formula  symmetry  system  theory  remark  result
P diffusion along the Rh(111)/N-terminated WC-type TaN(0001) coincidence interface  -  commensurate 16:13 interface supercell, rotated 13.9°, TaN strained 1.5%/1.5%  RPBE  the same calculation in r2SCAN missed its lab check; an idealized interface  activation energy for migration of the P–vacancy pair on Rh sites along [-101] 1.04 eV; activation energy for migration of the P–vacancy pair on Rh sites along [1-21] 1.04 eV
ferroelectric orthorhombic hafnium oxide  -  vacancy–Sc defect pair (V_O–Sc_Hf), charge +2, spin 1/2, on the O site with 3 Hf at a mean 2.10 Å, about C1 symmetry, nucleus: O with 3 Hf at 2.10 to 2.14 Å, 2.59 Å from the atom with the most spin  PBEsol on HSE06 geometries  the electron may be partly the host's own  ¹⁷O hyperfine coupling (A_xx + A_yy + A_zz)/3 -4.49 MHz; anisotropic ¹⁷O hyperfine coupling constant b (A∥ = a + 2b) -9.38 MHz; e²qQ/h for ¹⁷O 1.14 MHz; spin density integrated over the atom's Voronoi cell 0.058 electrons
amorphous gallium zinc oxide with an atomic Ga:Zn ratio of 1:1  -  O atom (bonded to 1 Ga and 2 Zn at 1.80 to 1.94 Å), defect-free, melt-quenched sample 3  HSE06 on r2SCAN geometries  such values missed their lab check; a learned potential made the glass  ¹⁷O quadrupolar coupling constant C_Q 5.43 MHz
theta-alumina  -  H–Mg defect pair (H_i–Mg_Al), charge -1, spin 1/2, on the Al site with 6 O at a mean 1.93 Å, about C1 symmetry, nucleus: H with 1 O at 1.43 Å, part of the defect and with the most spin  DD-PBE0 on HSE06 geometries  this charge is never the stable one  isotropic hyperfine constant a of the ¹H nucleus 789 MHz; T(¹H) (A∥ = A_iso + 2T) 12.4 MHz; spin density integrated over the atom's Voronoi cell 0.505 electrons
4H-SiC  P63mc  As on Si's site next to F on C's site, 4H polytype, charge +1, spin 1/2, on the hexagonal site of Si and the quasi-cubic site of C, about C1 symmetry, nucleus: F with 2 Si at 1.77 Å, part of the defect, 2.59 Å from the atom with the most spin  PBEsol on HSE06 geometries  in a test radical the isotropic part was over 25% off the all-electron value  ¹⁹F isotropic hyperfine interaction A_iso 392 MHz; anisotropic ¹⁹F hyperfine constant b (A∥ = a + 2b) 30.0 MHz
pristine TiN(100)  -  surface Ti atom (bonded to 5 N, and to C of the adsorbate; 0.1 Å above the adsorbate-free surface's top heavy atom) beside the adsorbed product of the step AlMe2(OiPr) → AlMe(OiPr)* + Me*, coverage 0.86 × 10¹⁴ cm⁻²  RPBE ΔSCF on r2SCAN+rVV10 geometries  its lab check passed, but had no case like this; the program warned about the relaxation's electronic state; its calibration, in a metal, may not carry over; the product may have lower forms  binding energy of the Ti 2p3/2 photoemission line (zero at the Fermi level, calibrated using one measured line) 454.98 eV
H2O(ads) → OH(ads) + H(ads) on Ru(0001) at a CH2CHCHCH2 precoverage of 2.0 nm⁻²  -  simulation cell of 1.02 nm² in the surface plane  optB88-vdW//rev-vdW-DF2  not checked against measurements  surface reaction energy ΔE, each adsorbate in its own cell -0.51 eV
gaseous RhMe  -  name: methylrhodium  binary-encounter-Bethe (BEB) theory on G0W0 levels//ωB97X-D3(BJ)  not checked against measurements; a ground state's spin is unsure  total ionisation cross section σ_ion for 50 eV electrons 10.9 Å²; total ionisation cross section σ_ion for 70 eV electrons 11.3 Å²; total ionisation cross section σ_ion for 100 eV electrons 10.8 Å²; total ionisation cross section σ_ion for 200 eV electrons 8.63 Å²; total ionisation cross section σ_ion for 500 eV electrons 5.12 Å²; total ionisation cross section σ_ion for 1000 eV electrons 3.12 Å²
gas-phase dissociation Se(NMe2)⁺ → Se + NMe2⁺ (rearranged)  -  -  ωB97M-V//ωB97X-D3(BJ)  not checked against measurements  dissociation energy (T = 0 K) 0.46 eV
O-covered W(110) (2×1, 0.5 ML, threefold hollows)  -  band of the antisymmetric C-H stretch of CH3 bonded to Si (6 modes per cell) at the reacting site after the step SiMe3(NMe2) → SiMe3* + NMe2*, lateral cell size 1.1 nm²  r2SCAN+rVV10  not checked against measurements; the product may have lower forms  IR intensity per cell with the field normal to the surface 16 km/mol
wurtzite zinc oxide  -  S_i migration, path: the lowest for long-range travel within one plane, charge +2  r2SCAN  a rival form or path lies close; not checked against measurements  lowest principal component of the activation elastic dipole tensor, transition state minus the orientation average of the ground state (positive if the crystal expands) -8.1 eV; intermediate principal value of the saddle-point elastic dipole tensor relative to the orientation-averaged ground state (positive = expansive) -5.2 eV; highest principal value of the activation elastic dipole tensor (saddle point minus orientation-averaged ground state, positive for expansion) -2.2 eV
IrO2  P42/mnm  Ta migration by the vacancy mechanism, on Ir's site, paired with a vacancy of Ir, rich limits set by the pure elements or spontaneous vacancies, ignoring other compounds  PBEsol on r2SCAN geometries  the same calculation in r2SCAN missed its lab check; a lower path may be missing; diffusion in real samples may be far faster  E_a for diffusion, equilibrium c_v, Ir-rich 7.34 eV; E_a for diffusion, equilibrium c_v, O-rich 4.68 eV